Computed values

[LDA] RhPt4 [R-3m], Ir substituting for Pt (next to 12 Pt), 1 in 28: density of states within about 0.4 eV of the Fermi level = 1.552 states/eV per atom
[PBEsol] karelianite (V2O3), H_O, substituted fraction x = 1/24 (remark: doubtful: the cell isn't fully relaxed): density of states within about 0.4 eV of the Fermi level = 0.563 states/eV per atom, spin polarisation near the Fermi level = 10.27 %, net spin moment of the cell = 14.12 μB, largest spin moment on one atom = 0.981 μB
[r2SCAN] La2Pd4InAl3 [C222], Zn_Al (5-fold site), substituted fraction x = 1/9: lattice constant a = 6.328 Å, lattice constant b = 6.403 Å, lattice constant c = 10.10 Å, mean distance from the doped site to its 5 nearest neighbours = 2.563 Å, change in volume per atom = -0.100 %
[HSE12s] ScGaIn6Al2N10 [C2]: computed band gap = 1.74 eV
[LDA] TaMo2B2 [P4/mbm] (remark: doubtful: it includes the strain energy of another functional's geometry): energy of formation = -0.49 eV/atom
[rVV10] Hf2ZrS4Se2 [Cm]: lowest optical phonon at the zone centre (negative if imaginary) = 52.05 cm⁻¹
[PBEsol] RuCo4In3 [P4/mmm]: density of states within about 0.4 eV of the Fermi level = 0.995 states/eV per atom, spin polarisation near the Fermi level = -25.86 %, largest spin moment on one atom = 1.383 μB
[PBEsol] AgCuF3 [Pnma], (100)-oriented surface, film thickness 5.5 Å (remark: doubtful): net moment = 0.00 μB/atom